[r2SCAN] orthorhombic Nb5Te (space group Cmmm) (remark: elastically unstable): elastic constant C44 = 75.7 GPa, elastic constant C55 = 62.8 GPa, elastic constant C66 = -6.4 GPa
[r2SCAN+rVV10] monoclinic LaSnTe3 (space group C2/m): elastic constant C44 = 1.5 GPa, elastic constant C55 = 14.0 GPa, elastic constant C66 = 20.6 GPa, elastic constant C15 = -1.9 GPa, elastic constant C25 = -0.6 GPa, elastic constant C35 = 8.4 GPa